Simulation summary

Crystal	Symmetry	System	Theory	Remark	Result	experiment
monoclinic BeHgZn2Te4	Pm	ε_biax = +3% in the (001) plane	GGA-PBEsol	-	unit-cell parameter a 7.258 Å; lattice parameter b 4.396 Å; unit-cell edge length c 7.257 Å; density 6.102 g/cm^3; avg. NN distance r_NN 2.585 Å; minimum first-shell coordination distance d_min of Hg 2.784 Å	-
orthorhombic Pb3HfZr2O9	Cmmm	-	DFT-LDA	-	atomic volume 14 A^3/atom	-
SnPtS4	P2/m	-0.5% biaxial strain in the (100) plane	PBE0@PBE	-	calculated smallest direct gap 2.392 eV	-
FeNi	P3m1	-	SCAN	-	density of states within about 0.2 eV of the Fermi energy 0.823 states/eV per atom; spin polarisation near the Fermi level -66.41 %; largest local spin magnetic moment μ_spin 2.806 Bohr magnetons	Fe0.5Ni0.5 (alloy, Fm-3m): ordered moment = 2.6 μB (for Fe, neutron diffraction and magnetometry)
tetragonal RuFe2Pt	P4/mmm	-	r²SCAN	doubtful: it includes the strain energy of another functional's geometry	formation enthalpy -0.1 eV/atom	-
tetragonal NdYAu2Bi4	P4mm	-	GGA-PBEsol	-	calculated E_gap 0.0 eV	-
Pt4GeSi3	Pm	-	WC	-	density of states within about 0.2 eV of the Fermi energy 0.231 states/eV per atom	-
hexagonal K5AgSe3	P-62m	ε_biax = -0.75% in the (0001) plane	GGA-PBEsol	-	atomic volume 35 A^3/atom	-
rhombohedral CdZnS2	R3m	at the lattice parameters of CdZnSe2	Stillinger-Weber (force field)	without LO-TO splitting	maximum zone-center phonon frequency (no LO-TO splitting) 393 cm-1	-
orthorhombic CsPbSnF5	Fmmm	-	DFT-LDA	-	formation enthalpy -2.6 eV/atom	-
CrO	P42/mmc	-0.8% biaxial strain in the (001) plane	CHGNet 0.3.0 (machine-learned potential)	-	strain energy 0.710 meV per atom; average of the two in-plane principal stresses (tension taken as positive) -1.116 GPa	-
HfSi5N8	Pm	on the lattice of GeSi5N8	rev-vdW-DF2	-	calculated smallest direct gap 3.209 eV	-
cubic Li3In	Fm-3m	-	r²SCAN	-	calculated E_gap 0.0 eV	-
tetragonal YPt2Pb2	I4/mmm	-	GGA-PBE	-	atomic volume 25 A^3/atom	-
Sb2S3 (antimony trisulfide)	-	isolated sheet, uniaxially strained by +1.6% along a shortest lattice vector	HSE06@PBE	-	calculated smallest direct gap 1.455 eV	-
tetragonal AuAl3	I4/mmm	-	GGA-PBEsol	-	atomic volume 16 A^3/atom	-
Mn2Cu2GeSb	Pmm2	+2% biaxial strain in the (100) plane, other dimensions held	GGA-PBEsol	-	avg. NN distance r_NN 2.553 Å; minimum first-shell coordination distance d_min of Cu 2.534 Å; maximum distance from Cu to its first-shell neighbors 2.826 Å	-
BiSb3S3Te3	-	isolated sheet, in-plane ε_xx = ε_yy = +3%	GGA-PBE	doubtful	harmonic average of the effective mass of holes over crystal directions 0.944 m_0	-
TiCoNiAl	P4mm	-	GGA-PBEsol	-	atomic volume 12 A^3/atom	-
trigonal RuCoPtSi6	P3m1	applied [1-100]–[0001] shear of +1.5%	GGA-PBEsol	-	avg. NN distance r_NN 2.344 Å; minimum first-shell coordination distance d_min of Co 2.235 Å; maximum distance from Co to its first-shell neighbors 2.373 Å	-
monoclinic AlWMo2	P2/m	ε_biax = +1.6% in the (100) plane	r²SCAN	-	maximum distance from W to its first-shell neighbors 2.751 Å; out-of-plane strain ε_⊥ for the (100) orientation -1.123 %	-
tetragonal Cd2ZnS3	I-4m2	uniaxially strained by +2% along [100]	r²SCAN	-	harmonic average of the effective mass of holes over crystal directions 0.392 m_0; strain energy 1.649 meV per atom; uniaxial tensile stress (negative in compression) 1.174 GPa	-
rhombohedral InAlAsSb	R3m	-	SevenNet-l3i5 (machine-learned potential)	without LO-TO splitting	maximum zone-center phonon frequency (no LO-TO splitting) 328 cm-1	-
NaBiSeTe	R3m	-	r²SCAN	-	calculated E_gap 1.5 eV	-
AlGaP2	Pmm2	-	GFN1-xTB (tight binding)	-	atomic volume 22 A^3/atom	-
SnSiC2	P-4m2	-1.5% biaxial strain in the (110) plane	MACE-MPA-0 (machine-learned potential)	-	atomic volume 13 A^3/atom	-
Cs2Pb2Cl3I3	Pmm2	-	GGA-PBE	-	atomic volume 45 A^3/atom	-
trigonal MgSn3Zn2O6	P3m1	at the lattice parameters of MgCd3Zn2O6	vdW-DF-cx	-	calculated E_gap 0.0 eV	-
tetragonal Ni3Pt2Mn	P4/mmm	-	WC	doubtful: it includes the strain energy of another functional's geometry	formation enthalpy -0.1 eV/atom	-
tetragonal Ga4Sn3Pb	I-42m	at a pressure of 1.5 GPa	GGA-PBEsol	-	atomic volume 23 A^3/atom	-
tetragonal Fe2Mn	I4/mmm	-	LAK	doubtful: it relaxed to a cell whose proportions differ from the given one's by over 8%	atomic volume 14 A^3/atom	-
L10 PdNi	P4/mmm	-	r²SCAN	-	density of states within about 0.2 eV of the Fermi energy 1.287 states/eV per atom; ⟨v_F⟩ 3.233 10⁵ m/s; spin polarisation near the Fermi level -79.29 %; shear modulus (VRH average) 77.25 GPa; VRH-averaged elastic modulus E 205.1 GPa; elastic stiffness coefficient c11 296.8 GPa	-